Computed values

At the HSEsol level, Sn$_{8}$InZn$_{7}$Cu$_{16}$PTe$_{7}$Se$_{24}$ (Cm) shows a volume of 23.9 A^3/atom.

At the r2SCAN+U level, Ba2ZnNiO5 (Pmc21) shows a volume of 14.7 A^3/atom.

At the DFT-r2SCAN level, Al$_{26}$O$_{40}$ (C2/m) shows a volume of 9.8 A^3/atom.

At the r2SCAN+rVV10 level, LiAl5Sb4Te2 (C2) shows a volume of 29.2 A^3/atom.